Calculated properties

Formula & Functional & Result \\
\hline
P42/mnm IrO2(101) on C2/m Al2O3(100) & r2SCAN+rVV10 & closest atomic contact across the interface 1.81 Å; interfacial dipole shift 0.684 eV \\
LiBr(100)/SrBi2Ta2O9(100) interface & r2SCAN+rVV10 & closest atomic contact across the interface 1.93 Å; interfacial dipole shift -0.691 eV \\
YB6(110)/BAs(110) interface & r2SCAN+rVV10 & closest atomic contact across the interface 1.71 Å; interfacial dipole shift 0.606 eV \\
Al(110)/BP(110) interface & r2SCAN+rVV10 & closest atomic contact across the interface 2.19 Å; interfacial dipole shift -1.47 eV \\
Mo(100)/Ba2PdF6(100) interface & r2SCAN+rVV10 & closest atomic contact across the interface 2.05 Å; interfacial dipole shift -0.839 eV \\
YSb(100)/CuInTe2(001) interface & r2SCAN+rVV10 & closest atomic contact across the interface 2.79 Å; interfacial dipole shift -1.33 eV \\
PrCd(110)/KF(100) interface, fit 2 & r2SCAN+rVV10 & closest atomic contact across the interface 2.53 Å; interfacial dipole shift 3.30 eV \\
Ti3Se4(10-10)/BeS(110) interface & r2SCAN+rVV10 & closest atomic contact across the interface 2.22 Å; interfacial dipole shift -0.313 eV \\
Ti(10-11)/ZnSnAs2(110) interface & r2SCAN+rVV10 & closest atomic contact across the interface 2.48 Å; interfacial dipole shift -0.727 eV \\
K2O(111)/cubic C(111) interface & r2SCAN+rVV10 & closest atomic contact across the interface 2.86 Å \\
Al(111)/K2S(111) interface & r2SCAN+rVV10 & closest atomic contact across the interface 3.47 Å; interfacial dipole shift 1.12 eV \\
Fm-3m Co2FeAl(100) on Pnma CaZrO3(010), fit 2 & r2SCAN+rVV10 & closest atomic contact across the interface 1.88 Å; interfacial dipole shift 0.756 eV \\